Simulation summary

r2SCAN run on β-Ga2O3 (C2/m), vacancy of O, charge 0, on the O site with 3 Ga at 1.84 to 1.94 Å (remark: the vacancy's electrons may be shared out unevenly) finished: mean Bader charge per atom for 2 Ga atoms lying 1.6 Å from the defect center = 1.32 e, q_Bader(Ga) for one atom 2.1 Å from the defect center = 1.89 e, q_Bader(O) for one atom 2.7 Å from the defect center = -1.31 e, mean Bader charge per atom for 2 O atoms lying 2.8 Å from the defect center = -1.29 e, mean Bader charge per atom for 6 O atoms lying 2.9 Å from the defect center = -1.30 e, mean Bader charge per atom for 3 O atoms lying 3.0 Å from the defect center = -1.31 e
PBEsol ΔSCF on r2SCAN+rVV10 geometries run on clean Si(100)-p(2×2) surface with asymmetric dimers, O atom (in CHO2; bonded to C) of reacted HCOOH (split into CHO2 (on Si) and H (on Si)), surface concentration Γ = 0.85 nm⁻² (remark: not checked against measurements; other products may be lower; less sure, as electrons probably drifted into a level that the hole pulls down) finished: O 1s binding energy shift relative to O bonded to C in gas-phase HCOOH = -2.08 eV
LAK on r2SCAN geometries run on a-InGaZnO (In:Ga:Zn = 3:1:2), In atom (neighbours O at 2.08, 2.09, 2.11, 2.12 and 2.25 Å; nearest metal Ga at 3.12 Å; 4.31 Å from the defect) at an O vacancy (charge +1; the missing O was bonded to 1 In, 2 Ga and 1 Zn; nearest metals In at 1.8 Å, Ga at 2.1 Å, Zn at 2.1 Å, Ga at 2.2 Å and In at 3.8 Å) (remark: not checked against measurements; a learned potential made the glass; it may ionize in a larger cell; the isotropic part lacks core polarization; this form is never the stable one in HSE06) finished: ¹¹⁵In hyperfine tensor average (Axx + Ayy + Azz)/3 = 87.0 MHz, principal ¹¹⁵In hyperfine coupling constant of least magnitude = 85.0 MHz, A_mid(¹¹⁵In) (hyperfine principal value of intermediate magnitude) = 86.0 MHz, A_max(¹¹⁵In) (hyperfine principal value of largest magnitude) = 91.0 MHz
r2SCAN+rVV10 run on Se vacancy with added F near the interface of amorphous HfO2 on monolayer WSe2, 1.6 Å from interface 1, on the WSe2 monolayer side (remark: one site in one model; not checked against measurements) finished: binding energy (positive if bound) relative to interstitial F 1.8 Å into the amorphous HfO2 (Fermi level at the VBM of monolayer WSe2) = 0.94 eV
r2SCAN+rVV10 with HSE06 band edges run on B3 AlSb, interstitial molybdenum, under the most favourable growth conditions for the dopant, Δμ_Mo = -0.18 eV relative to the elemental phase (remark: a lower state may be missing; not checked against measurements) finished: formation energy (charge +2, Fermi level at VBM) = 2.13 eV, formation energy (charge +1, Fermi level at VBM) = 2.29 eV, formation energy (charge 0, Fermi level at VBM) = 2.87 eV, formation energy (charge -1, Fermi level at VBM) = 4.73 eV, formation energy (charge -2, Fermi level at VBM) = 7.01 eV, formation energy ΔEf with the Fermi level at the center of the bandgap = 2.87 eV
r2SCAN+rVV10 run on GaN(10-10) with each surface Ga terminated by one F and each surface N by one H, etch step *NH + HCl(g) → Cl (on 1 Ga) + *NH-H (HCl splitting its H-Cl bond), 0.99 nm² surface cell (remark: charges from the smooth valence density) finished: total Bader charge of the gas-derived atoms at the transition state = -0.09 e, total Bader charge Q of the gas-derived atoms in the adsorbed-product structure = -0.09 e
r2SCAN+rVV10//rev-vdW-DF2 run on loss of one Cl atom from adsorbed SiH3Cl to the Cu(111) surface, leaving SiH3* and Cl* (remark: not checked against measurements) finished: reaction energy at infinite separation of the adsorbed species = -0.61 eV
r2SCAN+rVV10 run on MoO2Cl2 adsorbed on bare Co(0001), coverage 1.19 per nm², intact (remark: partly dissociated, with a bond stretched by over 18%; at best metastable, as a reacted form is lower in r2SCAN+rVV10) finished: substrate deformation energy E_def,sub = 0.37 eV, adsorbate deformation energy = 3.46 eV, E_int between the deformed adsorbate and surface = -6.59 eV, nonlocal dispersion contribution to the adsorption energy = -0.65 eV, ΔZPE_ads = -0.01 eV, highest-frequency harmonic mode of the adsorbate = 822 1/cm
RPBE//r2SCAN+rVV10 run on clean Ta(110), reaction HfCl4 → HfCl2* + Cl* + Cl* (in which further bonds part too), 1.23 nm² supercell (remark: not checked against measurements; other bonds change too) finished: reaction energy before product desorption, relative to the separated reactants, with the surface annealed = -1.41 eV
optB88-vdW//rev-vdW-DF2 run on SiF3 adspecies on the Si termination of CoSi2(111) (remark: the same calculation in rev-vdW-DF2 missed its lab check) finished: E_f [HF(g)/SiH4(g)/H2(g) reference] = -4.87 eV
r2SCAN+rVV10 run on unsupported 8-cation-layer (011) slab cleaved from ferroelectric o-ZrO2 (Pca21), [001] polar axis, NH groups replacing oxygen one for one, 1 per 38 Å² on each face, face polarity from the unrelaxed cut (remark: not checked against measurements; the film left that phase as it relaxed, and what it became depends on the search) finished: vertical distance from cation layer 1 to cation layer 2, counted from the surface with positive bound charge = 1.173 Å, vertical distance from cation layer 2 to cation layer 3, counted from the surface with positive bound charge = 2.489 Å, vertical distance from cation layer 3 to cation layer 4, counted from the surface with positive bound charge = 1.288 Å, vertical distance from cation layer 4 to cation layer 5, counted from the surface with positive bound charge = 2.406 Å, vertical distance from cation layer 5 to cation layer 6, counted from the surface with positive bound charge = 1.288 Å, vertical distance from cation layer 6 to cation layer 7, counted from the surface with positive bound charge = 2.489 Å
rev-vdW-DF2 run on interstitial oxygen impurity just beneath the (10-10) face of ruthenium, O coverage of 1.4 atoms/nm², most favorable site at most 2.15 Å beneath the surface (remark: this method missed its lab check on pure metals) finished: absorption energy (μ_O = E(H2O) − E(H2), gas-phase references, exothermic negative) = 3.20 eV, E_rel with respect to O_ads = 3.68 eV
HSE06 ΔSCF on r2SCAN+rVV10 geometries run on low-cristobalite SiO2 (101) facet terminated by single silanols at 4.9/nm², C atom (in a molecule with no bond to the surface; bonded to H and 2 C; one of 5 alike) of intact adsorbed benzaldehyde, surface concentration Γ = 0.61 nm⁻² (remark: its lab check passed, but had no case like this) finished: C 1s binding energy (referenced to the vacuum level of the adsorbate-free surface, calibrated to one measured line) = 290.61 eV
ωB97X-D3(BJ) run on gaseous RuI(CO)3⁻, singlet, anion of: tricarbonyliodoruthenium finished: largest C–Ru–I bond angle = 170 deg
r2SCAN + Kubo-Greenwood on PBEsol geometries run on cubic TiN (Fm-3m, no. 225), oxygen atoms randomly occupying nitrogen lattice sites, concentration 6% on the nitrogen sublattice, 2.9 per 100 sites overall, frozen ions, orientationally averaged (remark: not checked against measurements) finished: residual electrical resistivity = 14.1 μΩ·cm, specific residual resistivity of the defects ρ0/c = 4.9 μΩ cm per % of sites
RPBE + transition-state theory with r2SCAN vibrations run on adatom in the W/bcc-W(321) system, bulk-terminated surface (remark: the same calculation in r2SCAN missed its lab check; a lower path may exist) finished: log₁₀(D⊥ / cm² s⁻¹) of the defect at 300 °C, perpendicular to [-111] = -20.1, log10[δs Ds (cm³/s)] across [-111] at T = 100 °C = -47.5, log10[δs Ds (cm³/s)] across [-111] at T = 300 °C = -34.0, log10[δs Ds (cm³/s)] across [-111] at T = 400 °C = -30.2
binary-encounter-Bethe (BEB) theory on Hartree-Fock orbitals with an ωB97M-V threshold run on gaseous Rh(MeCp)(CO)2, name: dicarbonyl(methylcyclopentadienyl)rhodium (remark: not checked against measurements; Hartree-Fock's electronic state may differ from DFT's) finished: total ionisation cross section σ_ion for 50 eV electrons = 20.9 Å², total ionisation cross section σ_ion for 70 eV electrons = 22.6 Å², total ionisation cross section σ_ion for 100 eV electrons = 22.6 Å², total ionisation cross section σ_ion for 200 eV electrons = 18.6 Å², total ionisation cross section σ_ion for 500 eV electrons = 11.3 Å², total ionisation cross section σ_ion for 1000 eV electrons = 6.93 Å²
LAK on r2SCAN geometries run on amorphous InZnO_x (In/Zn = 1/3), Zn atom (bonded to 3 O; to 4 O without the defect; 1.81 Å from the defect) at an O vacancy (charge 0; the missing O was bonded to 1 In and 3 Zn; nearest metals Zn at 1.8 Å, Zn at 1.8 Å, Zn at 1.8 Å, In at 2.2 Å and Zn at 3.1 Å) (remark: such values missed their lab check; a learned potential made the glass; includes a lasting rearrangement of the glass) finished: ⁶⁷Zn NMR quadrupolar coupling parameter C_Q = 16.6 MHz
B2GP-PLYP-D3(BJ)//ωB97X-D3(BJ) run on formation of Cl⁻ and neutral TaCl4(thf) by DEA to TaCl5(thf) in the gas phase, thf: tetrahydrofuran (remark: not checked against measurements) finished: 0 K thermochemical threshold energy = 0.31 eV
HISS run on oxygen vacancy in amorphous Ga–Zn–O (Ga:Zn = 5:1), structure 1, 174 atoms per cell (remark: a learned potential made the glass; not checked against measurements; corrected for the glass's own relaxation) finished: E_CBM − ε(+2/0), each charge state in its own ground-state site = 0.48 eV
LAK on r2SCAN geometries run on a-InGaZnO (In:Ga:Zn = 2:3:1), In atom (neighbours O at 2.10, 2.13, 2.16, 2.21, 2.23 and 2.36 Å; nearest metal Ga at 3.03 Å; 4.51 Å from the defect) at an O vacancy holding one H (charge 0; as H on metal; the missing O was bonded to 2 Ga and 1 Zn; nearest metals Zn at 2.1 Å, In at 2.1 Å, In at 2.5 Å, Ga at 3.2 Å and Ga at 3.6 Å) (remark: a learned potential made the glass; this form is never the stable one in HSE06) finished: atomic s spin population ρs in the PAW sphere = 0.003 electrons, l = 1 projected spin population in the atom's PAW augmentation sphere = 0.001 electrons, d contribution to the atomic spin moment inside the PAW sphere = 0.000 electrons
r2SCAN+rVV10 on rescaled rev-vdW-DF2 geometries run on P substituting for one Ni atom at a depth of 0.5 Å in Ni/Si-terminated NiSi(111), P relaxes to an off-site position, axes chosen so that b < a < c (remark: the same calculation in rev-vdW-DF2 missed its lab check on pure metals) finished: energy to replace one nickel atom with phosphorus, referred to gaseous PH3 less 3/2 H2 and to ferromagnetic solid nickel = 0.42 eV, segregation energy relative to the equivalent site 4.0 Å below the surface (negative if this site is favored) = -2.17 eV
LAK + Boltzmann transport with a constant mean free path run on orthorhombic Pt2W (Immm, no. 71), r2SCAN-relaxed structure, a < b < c (remark: not checked against measurements) finished: three-axis-averaged transverse orbital Δρ/ρ(0) at Bℓ = 100 T nm (ℓ the mean free path) = 0.60 %, three-axis-averaged transverse orbital Δρ/ρ(0) at Bℓ = 1000 T nm (ℓ the mean free path) = 25 %, longitudinal orbital MR ratio [ρ(B) − ρ(0)]/ρ(0) at Bℓ = 100 T nm, three-axis mean = 0.36 %, longitudinal orbital MR ratio [ρ(B) − ρ(0)]/ρ(0) at Bℓ = 1000 T nm, three-axis mean = 13 %
r2SCAN+rVV10 run on amorphous HfO2 film surface with an areal OH density of 6.7/nm², (ethylcyclopentadienyl)(pyrrolyl)ruthenium adsorbed, 1.19 nm² supercell (remark: one patch of a glass that a learned potential made) finished: shift in the slab cell's dipole moment caused by adsorption (positive end towards vacuum counted as positive) = 0.34 e Å, zero-point energy correction to the adsorption energy = 0.05 eV, ΔS_ads (harmonic, 250 °C, 1 bar) = -206 J/(mol K)
HSE06+D3(BJ) run on dangling bond on oxygen bridging two aluminum atoms, with hydrogen introduced, near the interface of an amorphous Al2O3 film on a single layer of MoS2, 1.2 angstroms inside the Al2O3 (amorphous) from interface 1 (remark: one site in one model; a lower structure may be missing; not checked against measurements) finished: binding energy (positive if bound) relative to interstitial H 6.5 Å into the amorphous Al2O3 (Fermi level at mid-gap of monolayer MoS2) = 1.62 eV, binding energy (positive if bound) relative to interstitial H 6.5 Å into the amorphous Al2O3 (Fermi level at the CBM of monolayer MoS2) = 1.62 eV
r2SCAN+rVV10 run on one Ar atom on free-standing pristine monolayer InSe finished: change in zero-point energy on going from the free gas to the transition state for passing through = 0.037 eV
optB88-vdW//rev-vdW-DF2 run on *Al(C2H5)2Cl → *Al(C2H5)2 + *Cl on Al3Ti(110) (Al-terminated) (remark: this method puts whole depositions too far uphill) finished: reaction energy at infinite separation of the adsorbed species = 0.03 eV
scalar-relativistic LDA run on titanium–cesium neutral-atom pair in isolation, lowest-energy electronic solution found, vs. two non-interacting atoms (remark: not checked against measurements) finished: interaction potential at an internuclear distance of 0.3 Å = 7693.1 eV, interaction potential at an internuclear distance of 0.35 Å = 5198.7 eV, interaction potential at an internuclear distance of 0.4 Å = 3661.9 eV, interaction potential at an internuclear distance of 0.45 Å = 2666.3 eV, interaction potential at an internuclear distance of 0.5 Å = 1957.8 eV, interaction potential at an internuclear distance of 0.6 Å = 1075.8 eV
detailed balance with unit sticking on r2SCAN+rVV10//rev-vdW-DF2 run on cyclo[C(CH2)CHCHCHCH](ads) on Ir(111) (remark: the same calculation in rev-vdW-DF2 missed its lab check on binding energies) finished: log10 k_des (s⁻¹) at 200 °C = -26.1, log10 k_des (s⁻¹) at 300 °C = -18.3, log10 k_des (s⁻¹) at 400 °C = -12.8
HSE06 ΔSCF on r2SCAN+rVV10 geometries run on Al2O3 (amorphous, 7.2 surface F per nm²), Ti atom (bonded to 4 Cl, and to O of the surface) of intact adsorbed TiCl4, surface concentration Γ = 0.90 nm⁻² (remark: its lab check passed, but had no case like this; one small patch, and a learned potential made the glass; the surface is metastable, as it has a lower form; partly dissociated, with a bond stretched by over 18%; its calibration, in a metal, may not carry over; a bond of the surface opens; less sure, as electrons probably drifted into a level that the hole pulls down; less sure for a transition metal in a compound) finished: Ti 2p3/2 binding energy (referenced to the vacuum level of the adsorbate-free surface, calibrated to one measured line) = 464.34 eV
ωB97M-V//ωB97X-D3(BJ) run on gaseous Rh(C5Me5), name: (pentamethylcyclopentadienyl)rhodium (remark: the singlet is spin-contaminated, so the true gap is probably about twice this) finished: electronic energy of the singlet state with respect to the triplet state = 0.23 eV
r2SCAN run on amorphous In-Ga oxide (In:Ga = 2:1), O atom (bonded to 3 In and 1 Ga; 3.25 Å from the defect) at interstitial H (charge -1; as H on metal; nearest metals In at 1.8 Å, In at 2.2 Å, Ga at 2.3 Å, In at 2.6 Å and Ga at 3.5 Å) (remark: such values missed their lab check; a learned potential made the glass; usually not the lowest form at this charge) finished: C_Q(¹⁷O) = -2.19 MHz, η (EFG) = 0.80